a mean-field microkinetic model on rev-vdW-DF2 (worse than guessing on published processes) predicts that Ir growth on Ir(111) by thermal ALD, half-cycle A: IrH(CO)4, half-cycle B: H2O2 (doses: 10 Pa for 2 s then 100 Pa for 10 s, with 5 s purges) (remark: this model missed its lab check; the model has no sink for the precursor's carbon, so any that stays limits growth; the film may be impure) has a T_min of the ALD window (scan range 50–400 °C) of 50 °C. a mean-field microkinetic model on rev-vdW-DF2 (worse than guessing on published processes) gives deposition of ruthenium on Ru(0001) by thermal ALD cycles of Ru(CH2CHCH2)2(1,5-C8H12)/HCOOH (doses: 10 Pa for 2 s then 100 Pa for 10 s, with 5 s purges, cod: 1,5-cyclooctadiene) (remark: this model missed its lab check; the model has no sink for the precursor's carbon, so any that stays limits growth; rests on which adsorbates are assumed to crowd each other; the precursor may go on decomposing, so the real window may end far lower; the film may be impure) a T_min of the ALD window (scan range 50–400 °C) of 400 °C. a mean-field microkinetic model on r2SCAN+rVV10//rev-vdW-DF2 (worse than guessing on published processes) gives thermal atomic layer deposition of Rh on the (211) face of rhodium from (η4-buta-1,3-diene)(η5-cyclopentadienyl)rhodium(I) and then N2H4 (doses: 10 Pa for 2 s then 100 Pa for 10 s, with 5 s purges) (remark: this model missed its lab check; every site acts as a step edge in the model; the precursor already loosens a ligand as it lands; the model has no sink for the precursor's carbon, so any that stays limits growth; the slab's lower magnetic state isn't used) a T_min of the ALD window (scan range 50–400 °C) of 350 °C. a mean-field microkinetic model on RPBE//rev-vdW-DF2 (worse than guessing on published processes) gives thermal Mo ALD on Mo(321) using sequential pulses of CpMo(CO)2(NO), O3 and H2 (doses: 10 Pa for 2 s then 100 Pa for 10 s then 100 Pa for 10 s, with 5 s purges) (remark: this model missed its lab check; every site acts as a step edge in the model; the model has no sink for the precursor's carbon, so any that stays limits growth; saturation is unsure, as dense layers rebuild the surface; near this end, may be a numerical spike; near this end, the outcome rests on a by-product's vapour pressure, which is very unsure) a T_min of the ALD window (scan range 50–400 °C) of 325 °C.